{"compound": "GaTiTaO6", "space_group": "Pna21", "method": "DFT (r2SCAN)", "total magnetic moment per atom [μB/atom]": 0.00}